DFT results

Crystal & Space group & Method & Second-order elastic constant C44 [GPa] & ν (Hill average) & Longitudinal wave velocity of the polycrystalline aggregate [km s⁻¹] & Aggregate shear-wave velocity V_S [km s⁻¹] & θ_D from elastic constants [K] \\
\hline
potassium lanthanum sulfide (KLaS2) & No. 166 & CHGNet 0.3.0 (machine-learned potential) & 13.58 & 0.337 & 3.912 & 1.942 & 210.1 \\
Hf7Co6 & R-3m & MACE-MPA-0 (machine-learned potential) & 29.72 & 0.343 & 4.178 & 2.041 & 271.3 \\